At the HSE06 level, Ba₂NiP(112̄0) (space group R3m, #160) (6.1 Å thick layer) shows a DOS near EF (about ±0.2 eV) of 0.489 states/eV per atom.
At the r2SCAN+SOC level, BaZrPd₂Sb₂(112̄0) (space group P3̄m1, #164) (9.1 Å thick layer) shows an EA of 3.50 eV.
At the HSEsol level, a (112̄0)-oriented film of Rb₄BeP₂ (approximately 9 Å thick, indexed in the ordered unit cell, with Sn on the outermost Be sites) shows an EA of 2.33 eV.
At the r²SCAN level, a (100)-oriented film of Pt₃Ni (~8 Å thick) shows a total magnetic moment per atom of 0.49 μB per atom.
At the SCAN+rVV10 level, As substituting for Te (site 1 of 5) in MgCd5SeTe5 (space group Pm) (1 in 10) (remark: doubtful: it includes the strain energy of another functional's geometry) shows an energy of substitution of 1.50 eV.
According to r²SCAN, Zn3CuSn3SiP8 (space group C2) has a calculated density of 4.361 g/cc, a mean distance to the closest neighbouring atom of 2.341 Å, a lattice constant a of 7.865 Å, a lattice parameter b of 11.03 Å, a lattice parameter c of 7.827 Å and a conventional unit cell angle β of 90.07 °.
At the HSE06 level, a neutral Al-site vacancy in YSc₂AlO₆ (space group R3, #146) (40 atoms per supercell) shows a theoretical maximum gap around the Fermi energy of 3.965 eV, a theoretical occupied-unoccupied gap of 1.544 eV, a total spin moment ms of the cell of 3 μ_B and a maximum atom-resolved spin moment of 0.772 μ_B.
According to HSE06, Li on the Fe site (8-fold site) in xifengite (Fe₅Si₃) (x_Li = 5%) has a DOS near EF (about ±0.4 eV) of 0.238 states/eV per atom, a degree of spin polarisation around EF of -24.27 %, a total spin moment ms of the cell of 39.67 μ_B and a maximum atom-resolved spin moment of 2.642 μ_B.
At the PBEsol level, TiCo₂NiSi₂(100) (space group Pmn2₁, #31) (5.4 Å thick layer) shows a specific surface energy of 2.55 J/m².
According to PET-OMAD-S (machine-learned potential), Nb₆Mo (space group C2/m, #12) has a formation energy from the elements of -0.04 eV/atom.
According to PBEsol+DMFT, Zn on the Mn site in LaMnSiN (space group P4/nmm, #129) (1 of 8 replaced) has a maximum PM-phase persistent d-shell moment of 1.962 μ_B and a maximum equal-time d-shell moment of 2.640 μ_B.
At the r²SCAN level, Hf₃PtCu₂Zn₃(101̄0) (space group P6̄2m, #189) (11.8 Å thick layer) shows a DOS near EF (about ±0.2 eV) of 0.797 states/eV per atom.
At the PBEsol level, Pb substituting for Ta in TaMo2CrN2 (space group P4mm) (1 in 4) shows a lattice constant a of 3.082 Å, a lattice parameter c of 7.525 Å, a ⟨dNN⟩ (dopant site, 5-fold coordination) of 2.379 Å and a relative change in volume per atom of 3.072 %.
According to HSEsol, Nb₄InC₂Se(112̄0) (space group P6̄m2, #187) (4.8 Å thick layer) (remark: doubtful: it includes the strain energy of another functional's geometry) has a specific surface energy of 2.17 J/m².
At the r2SCAN+rVV10 level, ZrNbMn₂ (space group Fm3̄m, #225) shows a DOS near EF (about ±0.4 eV) of 0.719 states/eV per atom, a degree of spin polarisation around EF of -49.57 % and a maximum atom-resolved spin moment of 0.624 μ_B.
According to HSE06, K2Pb2Ge2O7 (space group P-3) has a theoretical minimum direct band gap of 4.446 eV.
According to r2SCAN+D4, Bi on the Hg site (site 2 of 2) in Hg₂SiS₄ (space group I4̄, #82) (1 of 10 replaced) has an energy of substitution of 1.52 eV.
At the r²SCAN level, Cu on the Zn site in ordered Mg₀.₂₅Hg₀.₂₅Zn₀.₅Se (space group I4̄2m, #121) (1 of 8 replaced) shows an energy of substitution of 1.81 eV.
At the r2SCAN+SOC level, Nb₂IrPdSi₂ (space group Pmc2₁, #26) shows a DOS near EF (about ±0.4 eV) of 0.468 states/eV per atom.
At the PBEsol level, L12 FePt₃ (remark: not the ground state) shows a DOS near EF (about ±0.4 eV) of 1.107 states/eV per atom, a degree of spin polarisation around EF of -40.36 % and a maximum atom-resolved spin moment of 3.246 μ_B. In experiments on it, the ordered moment is 3.3 μB (Cu3Au type, for Fe, atomically ordered, neutron diffraction).
At the PBEsol level, V11Ru (space group Immm) shows a DOS near EF (about ±0.4 eV) of 1.312 states/eV per atom, a GH of 55.89 GPa, a Young's modulus (Voigt–Reuss–Hill average) of 154.1 GPa, a νH of 0.379, a longitudinal acoustic velocity (polycrystalline average) of 6.359 km/s and a vt (polycrystal) of 2.808 km/s.
According to r2SCAN+SOC, In on the Ge site in Sr₂Pt₃Al₄Ge (space group P4̄m2, #115) (1 of 4 replaced) has a DOS near EF (about ±0.4 eV) of 0.456 states/eV per atom.
According to r²SCAN, ordered In₂Si₀.₇₅Ge₀.₂₅O (space group C2, #5) has a volume of 21.4 A^3/atom.
According to PBEsol, KAgF5 (space group C2/m) has a bulk elastic modulus of 18 GPa.
At the HSE06 level, Hf on the Zr site (site 2 of 3) in Zr₅N₂ (space group P1̄, #2) (1 of 20 replaced) shows a DOS near EF (about ±0.4 eV) of 0.456 states/eV per atom.
According to DSH, Sn substituting for Ge in GeF2 (space group P212121) (25% Sn) has a theoretical maximum gap around the Fermi energy of 6.185 eV and a theoretical occupied-unoccupied gap of 6.185 eV.
According to PBEsol, Re on the Nb site in monoclinic wolframite ScNbO₄ (1 of 4 replaced) has a total spin moment ms of the cell of 2 μ_B and a maximum atom-resolved spin moment of 0.939 μ_B.
According to HSE06, HfNb₂Sn(010) (space group P2₁/m, #11) (3.6 Å thick layer) has a work function of 3.53 eV.
According to r²SCAN, MoWRu5Cu (space group Amm2) has a DOS near EF (about ±0.4 eV) of 0.741 states/eV per atom and a formation energy referenced to the Amm2 phases of W₂Ru₅Cu and Mo₂Ru₅Cu of -0.039 meV atom⁻¹.
At the r²SCAN level, W on the Ir site in B2 IrAl (1 of 16 replaced) (remark: doubtful: a missing or small moment may come from starting with too little spin, or none) shows an energy of substitution of 2.60 eV.
At the r²SCAN level, a neutral P-site vacancy (site 1 of 5) in In₃Al₃P₅Sb (space group Cm, #8) (36 atoms per supercell) (remark: doubtful) shows a total spin moment ms of the cell of 0.500 μ_B and a maximum atom-resolved spin moment of 0.064 μ_B.
At the PBEsol level, O on the C site (site 1 of 3) in Hf₅TiC₃N₃ (space group P3m1, #156) (1 of 9 replaced) shows a DOS near EF (about ±0.4 eV) of 0.270 states/eV per atom.